When the surface-bound H atom on a slab of NiSi(111) with Ni and Si in the top layer (axes b < a < c, 1.3 H atoms/nm², most stable site) is calculated with rev-vdW-DF2, the signed vertical distance of H above the clean slab's top atoms is 1.49 angstrom, the r(H–nearest Si) is 1.51 angstrom and the net charge on hydrogen (Bader partitioning) is -0.58 e. We ran rev-vdW-DF2 on atomic H on the Si-terminated tetragonal WSi2(112) surface (weakest-bound H at 9.7 atoms/nm² (8/cell), most stable site, others still adsorbed) and found that its signed vertical distance of H above the clean slab's top atoms is 0.55 angstrom, its r(H–nearest W) is 1.75 angstrom, its r(H–nearest Si) is 2.06 angstrom, its minimum separation between this H and the remaining H adatoms is 2.32 angstrom and its net charge on hydrogen (Bader partitioning) is -0.30 e. We ran rev-vdW-DF2 on the TS for inward diffusion of H at Si-terminated IrSi(011) (axes b < a < c, 1.3 H atoms/nm², between its most stable site on the surface and that up to 2.15 Å deep) and found that its signed vertical distance of H above the clean slab's top atoms is -0.59 angstrom, its r(H–nearest Ir) is 1.74 angstrom, its r(H–nearest Si) is 1.78 angstrom and its net charge on hydrogen (Bader partitioning) is -0.30 e. We ran rev-vdW-DF2 on the transition state for diffusion of H into the Si-terminated C54-TiSi2(111) surface (axes a < b < c, the most weakly bound atom of an adsorbed layer of 10.3 H atoms/nm² (7 per cell), with the others left on the surface, between its most stable site up to 2.15 Å deep and that 2.15 to 4.3 Å deep) (remark: the clean surface is partly reconstructed; the layer reconstructs the surface, and other reconstructions may be lower) and found that its signed vertical distance of H above the clean slab's top atoms is -3.50 angstrom, its r(H–nearest Si) is 1.70 angstrom, its r(H–nearest Ti) is 1.78 angstrom, its minimum separation between this H and the remaining H adatoms is 4.40 angstrom and its net charge on hydrogen (Bader partitioning) is -0.62 e. We ran rev-vdW-DF2 on H incorporated interstitially just under the mixed Al–Sc termination of Al3Sc(111) (weakest-bound H at 10.3 atoms/nm² (9/cell), most stable site at 2.15–4.3 Å depth, others still adsorbed) and found that its signed vertical distance of H above the clean slab's top atoms is -3.73 angstrom, its r(H–nearest Al) is 1.81 angstrom, its r(H–nearest Sc) is 2.06 angstrom, its minimum separation between this H and the remaining H adatoms is 4.69 angstrom and its net charge on hydrogen (Bader partitioning) is -0.97 e. We ran rev-vdW-DF2 on the H_Al defect 4.2 Å beneath the Al/Ni-terminated (110) surface of NiAl (H sits at the side of the vacancy, whose formation is included) and found that its signed vertical distance of H above the clean slab's top atoms is -3.02 angstrom, its displacement Δr of H from its nominal lattice site is 1.15 angstrom, its r(H–nearest Ni) is 1.63 angstrom, its net charge on hydrogen (Bader partitioning) is -0.26 e and its maximum relaxation distance of any host atom is 0.07 angstrom. We ran rev-vdW-DF2 on atomic H on the Si-terminated tetragonal MoSi2(112) surface (weakest-bound H at 9.7 atoms/nm² (8/cell), most stable site, others still adsorbed) and found that its signed vertical distance of H above the clean slab's top atoms is 0.57 angstrom, its r(H–nearest Mo) is 1.76 angstrom, its r(H–nearest Si) is 1.94 angstrom, its minimum separation between this H and the remaining H adatoms is 2.27 angstrom and its net charge on hydrogen (Bader partitioning) is -0.32 e. When subsurface hydrogen occupying an interstitial position in Si-terminated NiSi2(111) (weakest-bound H at 9.8 atoms/nm² (5/cell), most stable site at 2.58–5.16 Å depth, others still adsorbed) is calculated with rev-vdW-DF2, the signed vertical distance of H above the clean slab's top atoms is -3.78 angstrom, the r(H–nearest Ni) is 1.60 angstrom, the r(H–nearest Si) is 1.65 angstrom, the minimum separation between this H and the remaining H adatoms is 5.49 angstrom and the net charge on hydrogen (Bader partitioning) is -0.58 e. When subsurface interstitial H under the Ru(0001) surface (the most weakly bound atom of an adsorbed layer of 15.7 H atoms/nm² (9 per cell), with the others left on the surface, most stable site up to 2.15 Å deep) is calculated with rev-vdW-DF2, the signed vertical distance of H above the clean slab's top atoms is -0.77 angstrom, the r(H–nearest Ru) is 1.83 angstrom, the minimum separation between this H and the remaining H adatoms is 3.30 angstrom and the net charge on hydrogen (Bader partitioning) is -0.16 e. We ran rev-vdW-DF2 on atomic H on the stepped Mo(321) surface (1.8 H atoms/nm², most stable site) and found that its signed vertical distance of H above the clean slab's top atoms is 1.37 angstrom, its r(H–nearest Mo) is 1.90 angstrom and its net charge on hydrogen (Bader partitioning) is -0.44 e.